First-principles data

At the r²SCAN+rVV10 level, tricarbonyl(2,3-dimethylbutadiene)ruthenium adsorbed on a full inhibitor layer of acetic acid (bound by AcOH → C2H3O2* + ½ H2; 7.6 per nm²), less one molecule per cell, on bare ruthenium(0001) (1.57 nm² periodic slab model) (remark: not checked against measurements) shows a molecular adsorption energy (negative if bound) of -0.54 eV.
According to transition-state theory on r²SCAN+rVV10, the reaction Ru(tmm)(CO)3 → C7H5O3Ru* + H* (by C-H scission; Ru(tmm)(CO)3 = tricarbonyl(trimethylenemethane)ruthenium) at a full inhibitor layer of ethanol (bound by EtOH → C2H5O* + ½ H2; 5.9 per nm²) on bare molybdenum(110) (10 Pa gas pressure, 1.54 nm² cell) (remark: not checked against measurements; an unconfirmed saddle; assumes that the H is carried off; the inhibitors move aside, over an unknown barrier; with estimated vibrations) has a log10 of the net rate per site in s⁻¹ at 150 °C, ignoring competing reactions of -0.3, a log10 of the net rate per site in s⁻¹ at 250 °C, ignoring competing reactions of -0.9 and a log10 of the net rate per site in s⁻¹ at 350 °C, ignoring competing reactions of -1.2.
At the HSE06 on r²SCAN geometries level, an In atom (neighbours O at 2.14, 2.16, 2.19, 2.22, 2.23 and 2.36 Å; nearest metal Ga at 3.00 Å; 4.99 Å from the defect) at an O vacancy (charge +1; the missing O was bonded to 1 In and 2 Zn; nearest metals Zn at 2.1 Å, Zn at 2.2 Å, In at 2.2 Å, Zn at 3.5 Å and In at 5.0 Å) in low-density amorphous structure of InGaZnO$_{4}$ at 5.24 grams per cubic centimetre (remark: not checked against measurements; a learned potential made the glass; this method's Ga and In couplings were 30 to 70% too small in two measured radicals; the isotropic part lacks core polarization; this form is never the stable one in HSE06) shows a Fermi contact term for ¹¹⁵In of 286 MHz, a ¹¹⁵In hyperfine coupling tensor principal component (smallest in magnitude) of 281 MHz, a principal value of A(¹¹⁵In) with the second-largest magnitude of 281 MHz and a ¹¹⁵In hyperfine interaction along the principal axis of strongest coupling of 296 MHz.
At the ωB97X-D3(BJ) level, the transition state for the oxidative addition reaction Ni(CO)$_{3}$ + CH$_{3}$CH$_{2}$I → Ni(C$_{2}$H$_{5}$)I(CO)$_{3}$ in the gas phase (reaction path with spin multiplicity 1) shows a breaking C–I bond length of 2.55 Å, a MBO(C–I) for the breaking bond of 0.58, a distance between the Ni and C atoms of the bond being made of 2.41 Å, a MBO of the forming Ni–C bond of 0.37, a distance between the Ni and I atoms of the bond being made of 2.54 Å and a MBO of the forming Ni–I bond of 0.58.
At the LAK on r²SCAN geometries level, an O atom (neighbours Ga at 1.89 Å (which has 5 O), Ga at 1.89 Å (4 O), Ga at 1.94 Å (4 O); 2.77 Å from the defect) at an O vacancy (charge +1; the missing O was bonded to 3 Ga; nearest metals Ga at 1.7 Å, Ga at 2.1 Å, Ga at 2.4 Å, Ga at 2.6 Å and Ga at 3.3 Å) in glassy Ga$_{2}$O$_{3}$ (remark: not checked against measurements; a learned potential made the glass; this form is never the stable one in HSE06) shows an isotropic hyperfine interaction constant of the ¹⁷O nucleus of -74.8 MHz, a principal ¹⁷O hyperfine coupling constant of smallest magnitude of -64.1 MHz, an intermediate-magnitude principal component of the oxygen-17 hyperfine interaction of -64.3 MHz and a ¹⁷O hyperfine coupling A$_{zz}$ (largest-magnitude principal value) of -96.0 MHz.
At the r²SCAN ΔSCF on r²SCAN+rVV10 geometries level, a surface Si atom (bonded to 3 Si, and to Ti of the adsorbate; 0.1 Å below the adsorbate-free surface's top heavy atom; one of 2 alike) beside intact adsorbed Ti(OMe)4 on bare Si(100) slab with p(2×2) dimer buckling (surface concentration Γ = 0.85 nm⁻²) (remark: its lab check passed, but had no case like this) shows a Si 2p3/2 core ionization energy (relative to the vacuum level of the surface with no adsorbate, calibrated using one experimental peak) of 103.62 eV, a Si 2p3/2 chemical shift referenced to the substrate's own Si 2p3/2 line of -0.62 eV, an initial-state Si 2p3/2 chemical shift referenced to the substrate signal of -0.56 eV and a core-hole screening contribution to the Si 2p3/2 BE shift relative to the substrate signal of -0.06 eV.
According to transition-state theory on HSE06-D3(BJ)//r²SCAN+rVV10, the reaction O-[C6H11]* + MoCl5 → O-MoCl4* + [C6H11]Cl at a full inhibitor layer of 3-hexyne (bound by hexyne + H* → C6H11*; 2.7 per nm²) on non-crystalline TiO$_{2}$ with 4.1 surface OH groups per square nanometer (10 Pa gas pressure, 1.46 nm² cell) (remark: not checked against measurements; an unconfirmed saddle; one patch of a glass that a learned potential made; the separated products may be too high; with estimated vibrations) has a log10 of the net rate per site in s⁻¹ at 250 °C, ignoring competing reactions of -5.8, a log10 of the net rate per site in s⁻¹ at 400 °C, ignoring competing reactions of -4.9 and a log10 of the net rate per site in s⁻¹ at 550 °C, ignoring competing reactions of -4.3.
At the HSE06-D3(BJ)//r²SCAN+rVV10 level, the reaction C2H4(g) → C2H4* (addition to dangling bonds; one C atom bonds to the bare site) at a bare C atom at a step's edge on otherwise H-covered 4H-SiC(0001) with bilayer steps (a neighbouring C bears H, 2.62 nm² cell) (remark: r2SCAN+rVV10 missed its lab check on barriers) shows an activation energy with respect to the adsorbed reactant of 0.34 eV, a saddle-point energy relative to the separated reactants of 0.03 eV, a backward reaction barrier of 0.71 eV and an overall kinetic barrier (largest cumulative energy climb between any state and a later one) of 0.34 eV.
According to HSE06, the point defect S$_{\mathrm{O}}$ in monoclinic HfO$_{2}$ (charge -1, spin 1/2, on the O site with 3 Hf at a mean 2.08 Å, about C1 symmetry, nucleus: Hf with 6 O at 2.14 to 2.26 Å and 1 S at 2.39 Å, with the most spin) has a Voronoi atomic spin population ρ of 0.326 electrons, a local s-channel spin population (PAW-sphere projection) of 0.002 electrons, a site-projected net spin of p character (PAW sphere) of 0.003 electrons and a d-projected spin magnetization within the atom's PAW sphere of 0.294 electrons.
According to optB88-vdW//r²SCAN+rVV10, the reaction Mo(C6H6)2 → Mo(C6H6)* + C6H6* at a full inhibitor layer of butanethiol (bound by BuSH → C4H9* + S* + ½ H2; 2.7 per nm²) on bare tungsten(110) (1.48 nm² periodic slab model) (remark: not checked against measurements; a spectator ligand has slipped on or left its metal; a structure isn't fully relaxed; the inhibitors move aside, over an unknown barrier) has a reaction energy from the separated reactants to the adsorbed products of -1.52 eV.
At the harmonic transition-state theory on rev-vdW-DF2 level, the reaction SiClOH* → OH* + SiCl* on Si-terminated tetragonal WSi2(112) (remark: this method missed its lab check on barriers) shows a log10 k$_{fwd}$ (s⁻¹) at 200 °C of 8.3, a log10 k$_{fwd}$ (s⁻¹) at 300 °C of 9.0 and a log10 k$_{fwd}$ (s⁻¹) at 400 °C of 9.5.
According to HSE06, the point defect Ir$_{\mathrm{i}}$ in α-quartz SiO$_{2}$ (P3$_{2}$21, no. 154) (charge +1, spin 1, about C2 symmetry, nucleus: O with 2 Si at 1.63 Å, 2.67 Å from the atom with the most spin, mean of 2 alike) has a site-projected net spin of p character (PAW sphere) of 0.039 electrons.
According to PBEsol, As1 Ga1 (F$\bar{4}$3m, no. 216) (tensile axis ∥ [211], all other σ$_{ij}$ = 0) has a true stress at 1% elongation of 1.11 GPa, a true stress at 2.5% elongation of 2.74 GPa, a true stress at 5% elongation of 5.27 GPa, a true stress at 7.5% elongation of 7.57 GPa, a true stress at 10% elongation of 9.53 GPa and a true stress at 12.5% elongation of 11.1 GPa.
At the ωB97M-V//ωB97X-D3(BJ) level, gaseous Co(MeCp)⁻ (anion of: (methylcyclopentadienyl)cobalt) shows a ground-state multiplicity of 4.
According to B2GP-PLYP-D3(BJ)//ωB97X-D3(BJ), the gas-phase dissociative ionization e⁻ + SiHMeCl → SiHMe⁺ + Cl + 2 e⁻ (remark: not checked against measurements) has a thermodynamic threshold (T = 0 K) of 11.97 eV.
According to HISS, Sn on Ga's site next to a vacancy of Ga in wurtzite GaN (P63mc) (net spin 1 μB at charge -1 and 0 μB at charge -2) (remark: such values missed their lab check) has an E$_{em}$^vert (e⁻ capture, initial q = -1) of 0.96 eV, an E$_{abs}$ for electron photoemission to the conduction band from q = -2 (vertical) of 2.41 eV, a vertical optical emission energy, defect to valence band, charge -2 before capture of 1.65 eV and a vertical photoionization energy for hole emission from charge state -1 of 3.10 eV.
At the PBEsol + a Boltzmann size-effect model level, hcp Ca (P63/mmc) (averaged over orientations, single crystal with fully diffuse surfaces) shows a resistivity at 295 K for a film thickness of 5 nm of 28.8 μΩ cm, a resistivity at 295 K for a film thickness of 10 nm of 19.6 μΩ cm, a resistivity at 295 K for a film thickness of 20 nm of 14.3 μΩ cm and a resistivity at 295 K for a film thickness of 50 nm of 10.8 μΩ cm.
According to r2SCAN, an O atom (bonded to 2 Ga and 1 Zn; 2.88 Å from the defect) at an O vacancy holding one H (charge +1; as H on metal; the missing O was bonded to 3 Ga; nearest metals Ga at 1.7 Å, Ga at 2.0 Å, Ga at 2.2 Å, Ga at 3.5 Å and Ga at 3.5 Å) in amorphous indium gallium zinc oxide with an atomic ratio of In:Ga:Zn = 1:3:2 (remark: such values missed their lab check; a learned potential made the glass) has an oxygen-17 quadrupolar coupling C_Q of 4.94 MHz and a quadrupolar asymmetry of 0.67.
According to r²SCAN+rVV10, the reaction Si-N + H2O → Si-OH + H-N of one molecule with one Si-N bond in Hf$_{2}$Si$_{2}$O$_{5}$N$_{2}$ with an amorphous structure (at one 1.69 Å bond picked for a low transition state, with the attacked Si bonded to 3 O and 1 N, and the leaving N to 1 Si and 3 Hf at angles of 95°, 97° and 138° to the bond, with the molecule beside it, before it reacts) (remark: a learned potential made the glass; other bonds change too) has a net atomic charge on the attacked Si (Bader) of 3.18 e, a Bader charge on the leaving N atom of -1.96 e, a net Bader charge on the reacting molecule's O of -1.32 e and a Bader charge on the transferred H atom of 0.66 e.
At the RPBE ΔSCF on r²SCAN+rVV10 geometries level, a C atom (in C2H5; bonded to 2 H and C, and to Ir of the surface) of reacted GaEt3 (split into C2H5Ga (on Ir and O), C2H5 (on O) and C2H5 (on Ir)) on (2×2)-O_fcc/Ir(111) at θ_O = 0.25 (surface concentration Γ = 0.98 nm⁻²) (remark: not checked against measurements; other products may be lower) shows a core-level C 1s binding-energy shift (relative to C bonded to 2 H, C and Ga in gaseous GaEt3, after adding the adsorbate-free surface's work function) of -1.18 eV.
According to r2SCAN, a self-supporting film (orientation (100), thickness 1.43 nm) of Cu (Fm$\bar{3}$m, no. 225) (8 ML, T = 300 K, I ∥ [001]) (remark: not checked against measurements) has a ballistic Landauer conductance per width of 19.1 G₀/nm, a ballistic conductance normalised to cross-sectional area of 1.04 ×10¹⁵ S/m², an area-normalized ballistic conductance relative to bulk of 0.937 and a σ/σ$_{bulk}$ (same constant τ) of 0.892.
According to DD-PBE0 + transition-state theory with r²SCAN prefactors, an O vacancy in amorphous In-Ga-Zn oxide (In:Ga:Zn = 10:1:1) (177-atom sample no. 4) (remark: a learned potential made the glass; not checked against measurements; a lower path may be missing) has a common logarithm of the defect's diffusion coefficient in cm² s⁻¹, charge state +2, 100 °C of -18.5, a common logarithm of the defect's diffusion coefficient in cm² s⁻¹, charge state +2, 200 °C of -14.9, a common logarithm of the defect's diffusion coefficient in cm² s⁻¹, charge state +2, 300 °C of -12.7 and a common logarithm of the defect's diffusion coefficient in cm² s⁻¹, charge state +2, 400 °C of -11.1.
According to B2GP-PLYP-D3(BJ)//ωB97X-D3(BJ), the electron-induced heterolysis ZrCl$_{2}$(OH) → ZrCl$_{2}$⁺ + OH⁻ in the gas phase (remark: not checked against measurements) has a thermodynamic threshold (T = 0 K) of 11.22 eV.
At the (RPA+rSE)@PBEsol//r²SCAN+rVV10 level, the reaction HCl(g) → HCl(surface, split or whole) on initially clean AlN(10$\bar{1}$0) with 2.2 adsorbed HCl molecules per nm² (in-plane supercell area: 0.93 nm2) (remark: not checked against measurements) shows a mean reaction energy between zero coverage and this coverage of -3.50 eV.